| Formula | System | Method | Remark | Result |
|---|---|---|---|---|
| hydrogen atom adsorbed on the Si termination of IrSi(011) | axes b < a < c, 1.3 H atoms/nm², most stable site | RPBE on rescaled rev-vdW-DF2 geometries | the same calculation in rev-vdW-DF2 missed its lab check on pure metals | ΔE_H = E(H*) − E(*) − ½ E(H2, gas) -0.31 eV |
| F-43m InP host with cadmium incorporated at 3.12% of the indium lattice positions (6.1×10²⁰ cm⁻³) | periodically arranged neutral impurities, cell dimensions from r2SCAN+rVV10 for the undoped crystal, no spin-orbit interaction | TASK on r2SCAN geometries | not checked against measurements | ΔE_VBM (doped minus undoped, host cores aligned) 0.086 eV; spectral weight retained by the valence band edge 97 %; Cd-projected weight of the valence-band edge 2.3 %; dopant-induced CB edge shift (host-core reference) 0.061 eV; fraction of spectral weight preserved at the conduction band edge 98 %; projection of the CBM state onto Cd 0.6 % |
| Sb–I pair (neutral atoms, isolated) | energies in the center-of-mass system, classical scattering by the repulsive branch of the lowest state identified | scalar-relativistic LDA | not checked against measurements | transport cross section at 100 eV 5.91 Å²; transport cross section at 300 eV 3.76 Å²; transport cross section at 1000 eV 2.13 Å²; transport cross section at 3000 eV 1.13 Å² |
| gas-phase dissociative electron attachment e⁻ + BMe3(OH2) → BMe2(OH2) + CH3⁻ | - | PBE0-D3(BJ)//ωB97X-D3(BJ) | not checked against measurements | thermodynamic threshold energy at 0 K 4.18 eV |
| gas-phase dissociative ionization e⁻ + Ge(NHMe)4 → Ge(NHMe)3 + NHMe⁺ (rearranged) + 2 e⁻ | - | r2SCAN-D4//ωB97X-D3(BJ) | not checked against measurements | thermodynamic threshold energy at 0 K 9.23 eV |
| rs-GaN with 12.5% Ge and 4.17% charge-compensating vacancies on the cation sites | zero external stress, random alloy modelled by one Ga40Ge6N48 SQS | HSE06 on r2SCAN+rVV10 geometries | this method missed its lab check | computed band gap E_g (counting any defect levels) 2.06 eV |
| gas-phase reaction Co(MeCp)(cod) → Co(cod) + MeCp | cod: 1,5-cyclooctadiene | PBE0-D3(BJ) | not checked against measurements | enthalpy of bond dissociation at 298 K 358.8 kJ/mol; ΔS of reaction at T = 298 K and p = 1 bar 222 J/(mol K) |
| bare cubic TaN(100), distorted | MoF6 adsorbed, surface cell area 1.54 nm² | transition-state theory on r2SCAN+rVV10 | not checked against measurements; a structure isn't fully relaxed; the ideal slab's distortion is peculiar to this cell | molecular desorption activation energy from the local Arrhenius slope at 250 °C 5.79 eV; lg(A/s⁻¹) for desorption of the undissociated molecule, T = 250 °C 18.4; log10[k_des,mol (s⁻¹)] at 150 °C -50.6; log10[k_des,mol (s⁻¹)] at 250 °C -37.4; log10[k_des,mol (s⁻¹)] at 350 °C -28.4; log10[k_des,mol (s⁻¹)] at 450 °C -22.0 |
| OsOCl2 → OsOCl + Cl (gas phase) | - | PBE0-D3(BJ)//ωB97X-D3(BJ) | not checked against measurements; includes a large, rough spin-orbit shift | D_0 3.79 eV |
| In-Ga-Zn oxide (amorphous, 3:1:1 metal atomic ratio) | O atom (bonded to 2 In and 1 Ga; 3.28 Å from the defect) at an O vacancy (charge +2; the missing O was bonded to 2 In, 1 Ga and 1 Zn; nearest metals Zn at 2.1 Å, In at 2.5 Å, In at 2.5 Å, Ga at 2.7 Å and In at 3.5 Å) | DFT-r2SCAN | not checked against measurements; a learned potential made the glass; includes a lasting rearrangement of the glass; without the cell's charged background, about 0.2 eV higher per unit of positive charge; with the core hole its sign may differ | initial-state O 1s core-level binding energy shift relative to the O average in the defect-free film 0.27 eV; O 1s BE shift (initial state only, same atom, defective minus pristine) 0.01 eV |
| atomic fluorine overlayer on the copper (111) surface | supercell area of 0.9 nm² | RPBE//rev-vdW-DF2 | - | ΔE_f per adsorbate at 15.5 nm^-2 vs. F2(g), mean -1.85 eV; ΔE_f per adsorbate at 17.7 nm^-2 vs. F2(g), mean -1.62 eV |
| process e⁻ + HfCl2(OH)2 → HfCl2(OH)⁻ + OH (DEA, gas phase) | - | PBE0-D3(BJ)//ωB97X-D3(BJ) | not checked against measurements | thermodynamic threshold energy at 0 K 4.62 eV |